Calculated properties

formula; space group; system; theory; remark; result
lone Zn atom on a substrate-free pristine 1H-MoS2 single layer; -; -; HSE06+rVV10 on r2SCAN+rVV10 geometries; not checked against measurements; permeation barrier across the sheet, referenced to the landing site 5.00 eV
the gas-phase reaction W(NEt2)6 + NH3 → W(NH2)(NEt2)5 + HNEt2; -; -; ωB97M-V//PBE0-D3(BJ); not checked against measurements; "ΔH_298K for the reaction -24.1 kJ mol⁻¹; reaction Gibbs free energy at 298 K and 1 bar -44 kJ mol⁻¹; reaction Gibbs free energy at 500 K and 1 bar -57 kJ mol⁻¹; reaction Gibbs free energy at 700 K and 1 bar -71 kJ mol⁻¹"
isolated system of one neutral potassium atom and one neutral lead atom; -; lowest-energy state found, with respect to the isolated atoms; scalar-relativistic ωB97M-V; "not checked against measurements; lacks spin-orbit coupling, which matters here"; "interaction energy ΔE_int at 1.6 Å 21.24 eV; interaction energy ΔE_int at 1.8 Å 10.57 eV; interaction energy ΔE_int at 2 Å 5.232 eV; interaction energy ΔE_int at 2.2 Å 2.504 eV; interaction energy ΔE_int at 2.4 Å 0.750 eV; interaction energy ΔE_int at 2.6 Å -0.297 eV"
iPrOH adsorbed on amorphous SiO2 with 4.1 OH per nm²; -; molecular adsorption, coverage 0.69 nm⁻²; r2SCAN+rVV10; "one small patch, and a learned potential made the glass; the surface is metastable, as it has a lower form"; "net atoms-in-molecules (Bader) charge on the adsorbate 0.05 e; vacuum energy level shift on adsorption -0.15 eV"
a free-standing (11-20) film of 6 cation layers cut from α (corundum, R-3c) Al2O3; -; indexed on a 4.8 × 4.8 × 13.0 Å cell, with 4 HF taken up on each face per 36 Å² cell; one-shot HSE06 on r2SCAN+rVV10 orbitals and geometries; "not checked against measurements; some molecules are loosely bound and turn easily; sensitive to the arrangement of H; the k-mesh can miss a band edge"; "ionisation potential averaged over the two faces 8.89 eV; E_vac − E_CBM averaged over both faces 1.08 eV; theoretical band gap (counting any surface states) 7.8 eV"
diamond cubic silicon; No. 227; complex formed by an oxygen interstitial defect and substitutional gold (O_i–Au_Si), charge -1, atom: Au with 4 Si at 2.36 to 2.39 Å and 1 O at 2.89 Å, part of the defect; r2SCAN ΔSCF; "such values missed their lab check, which had only other elements; the reference defect: the ground state's spin is unsure; one k-point can split like atoms by about 0.3 eV; the frozen core may make Au's shifts too large"; initial-state Au 4f binding-energy shift with respect to the Au_Si defect with charge -1 0.02 eV
a stack of MoS2, WS2 and WS2 (bottom to top) in AbA CaC BcB stacking; -; sites lettered from the bottom, anions in capitals, strained to a common lattice; HSE06-D3(BJ) on r2SCAN+rVV10 geometries; not checked against measurements; "electrostatic potential of the top vacuum region relative to the bottom one 122.2 mV; out-of-plane dipole moment per unit area P_2D (positive upward) 1.082 pC/m"
(-111) facet of monoclinic HfO2 hydroxylated to 2.3 terminal and 2.3 bridging OH sites per nm²; -; loss peak (mostly the O-H stretch of hydrogen-bonded OH bonded to two Hf) in the infrared difference spectrum (after less before, reacting groups only, field normal to the surface, 20 cm-1 line width) of the step O-H* + HfBr4 → O-HfBr3* + HBr, cell area 1.3 nm²; r2SCAN+rVV10; "such values missed their lab check in r2SCAN+rVV10; the product may have lower forms"; harmonic vibrational wavenumber ν̃ 3110 1/cm
gas-phase dissociative electron attachment e⁻ + SeCl(OEt) → Se(OEt) + Cl⁻; -; -; CCSD(T)//ωB97X-D3(BJ); not checked against measurements; thermodynamic threshold (T = 0 K) -0.89 eV
O interstitial in amorphous In-Ga-Zn-O (In:Ga:Zn = 1:1:2); -; at a site where it rests at charge 0 as a peroxide ion, with O bonded to Zn at 1.98 Å, In at 2.30 Å, In at 2.33 Å, and O bonded to Zn at 2.05 Å, Zn at 2.30 Å; HSE06 (relaxed in HSE06); "a learned potential made the glass; not checked against measurements, and a related check on crystals missed; one site in one model"; "(0/−1) acceptor level below the conduction band 1.13 eV; (−1/−2) double acceptor level below the conduction band 1.60 eV; (0/−2) transition level above the valence band 1.10 eV; (0/−1) acceptor level above the valence band 1.33 eV; (−1/−2) double acceptor level above the valence band 0.87 eV"
tellurobismuthite (bismuth(III) telluride); -; chromium interstitial defect (Cr_i); r2SCAN+rVV10 with HSE06 band edges; "a lower state may be missing; a further charge may be stable; a charge may not be stable; this method missed its lab check"; highest stable charge state 3 e
CH2CCHC + O → CHCCHC + OH reaction with all species adsorbed on Ru(0001); -; -; RPBE//rev-vdW-DF2; not checked against measurements; energy change of the surface reaction, each species adsorbed on its own 0.48 eV
dissociative attachment reaction e⁻ + Mo(CO)2(PH3)(g) → Mo(CO)(PH3)⁻(g, rearranged) + CO(g); -; -; ωB97M-V//ωB97X-D3(BJ); not checked against measurements; thermodynamic threshold (T = 0 K) 0.09 eV
Ti-site P at the (113) twin boundary in the C54 phase of TiSi2; -; one solute atom per 0.72 nm², Miller indices for the setting with short a, intermediate b and long c; DFT-PBEsol; "not checked against measurements; the fracture surfaces are metastable"; ΔW_sep per solute atom (Rice-Wang), solute at the most stable site of either fracture surface, negative for embrittlement -1.96 eV
reaction of adsorbed MoO(NH2)Cl4 with adsorbed H to produce adsorbed MoO(NH2)Cl3 and HCl on the Mo/N-terminated (001) surface of β-Mo2N; -; -; harmonic transition-state theory on RPBE//rev-vdW-DF2; "a much lower path may exist; only an estimate, as no saddle converged"; "lg(k_f/s⁻¹) at 200 °C, site-normalised, unit coverages -0.5; lg(k_f/s⁻¹) at 300 °C, site-normalised, unit coverages 2.0; lg(k_f/s⁻¹) at 400 °C, site-normalised, unit coverages 3.9; log10(k_rev/s⁻¹) at 300 °C, per site at unit coverages -10.0"
gas-phase ion-pair formation e⁻ + YHEt2 → YEt2⁺ + H⁻ + e⁻; -; -; PBE0-D3(BJ)//ωB97X-D3(BJ); not checked against measurements; thermodynamic threshold (T = 0 K) 7.52 eV
thermal ALD of Al3Ti on Al-terminated Al3Ti(110) from Ti(CH3)2Cp2, then AlH(CH3)2; -; doses: 10 Pa for 2 s then 100 Pa for 10 s, with 5 s purges; a mean-field microkinetic model on optB88-vdW//rev-vdW-DF2 (worse than guessing on published processes); "this model missed its lab check; the model has no sink for the precursor's carbon, so any that stays limits growth; the cycles deposit an excess of the co-reactant's metal, with solid C favoured; the co-reactant alone keeps depositing its own metal"; "net growth per cycle (GPC) of Al at 300 °C 290000 atoms/nm²; net growth per cycle (GPC) of Ti at 300 °C 0.00 atoms/nm²; net growth per cycle (GPC) of Al at 400 °C 4200 atoms/nm²; net growth per cycle (GPC) of Ti at 400 °C 0.00 atoms/nm²"
amorphous ternary oxide containing indium and zinc in a mole ratio of 1 to 1; -; O atom (bonded to 1 In and 3 Zn at 1.98 to 2.16 Å), sample 2, generated by quenching, no defect introduced; HSE06 on r2SCAN geometries; "such values missed their lab check; a learned potential made the glass"; C_Q (e²qQ/h) of ¹⁷O 0.97 MHz
gaseous H3PO4⁺; -; doublet, cation of: phosphoric acid; ωB97X-D3(BJ); -; "minimum Hirshfeld charge on a single OH group 0.10 e; highest q_Hirshfeld among the OH groups 0.12 e; q_Hirshfeld(P) 0.69 e; charge from Hirshfeld population analysis on the O atom with no H attached -0.02 e; lowest OH group spin population (Hirshfeld) 0.00; highest Hirshfeld spin population on one OH group 0.08"
P42/nmc-phase HfO2 whose cation sites are 6.25% Ba and whose O sites are 3.12% vacant, the vacancies compensating the dopant; -; fully relaxed, single Hf30Ba2O62 SQS; r2SCAN+rVV10; the tetragonal cell is distorted, and is tetragonal only on average; volume/cation 33.85 Å^3
surface reaction NH* + O* → OH* + N* on the Si-terminated tetragonal WSi2(112) surface; -; -; RPBE//rev-vdW-DF2; the surface itself rearranges; energy barrier measured from the isolated adsorbed reactants 0.57 eV
Mo (110), bare; -; "reaction Mo(cht)(CO)3 → Mo(cht)(CO)2* + CO* (Mo(cht)(CO)3 = tricarbonyl(cycloheptatriene)molybdenum) at a full inhibitor layer of bis(dimethylamino)dimethylsilane (bound by SiMe2(NMe2)2 → SiC6H17N2* + ½ H2; 2.0 per nm²), at a gas pressure of 10 Pa, in a 1.54 nm² simulation cell"; transition-state theory on rev-vdW-DF2//r2SCAN+rVV10; "not checked against measurements; from a constrained structure, not a true saddle; the inhibitors move aside, over an unknown barrier; the rate leaves out the wait in a deeper state, so may be far too fast; the top may be a constrained point on the way into the layer; with estimated vibrations"; "Arrhenius activation energy of the reaction from the adsorbed state at 250 °C 1.04 eV; log10 of the forward rate constant from the adsorbed state (s⁻¹) at 250 °C 0.6; log10 of the back-reaction rate constant in s⁻¹ at 250 °C -18.6; log10 of the reaction probability per impingement at T = 250 °C -12.7"
the Σ59 (553)[1-10] symmetric tilt grain boundary in fluorite CoSi2; -; -; PBEsol + Landauer transport; "the same calculation in r2SCAN missed its lab check on pure metals' clean boundaries; a lower structure may exist"; "RA 3.28 fΩ m²; mean electron reflection probability 73.0 %; G/A (Landauer) 0.2227 ×10¹⁵ S/m²"
RhCl2 adsorbed on RhSi(011) (MnP type, b < a < c setting) with Si termination; -; -; r2SCAN+rVV10//rev-vdW-DF2; "the same calculation in rev-vdW-DF2 missed its lab check; some starts fell apart, so it may be short-lived"; formation energy referenced to solid Rh and gas-phase HCl and H2 -1.78 eV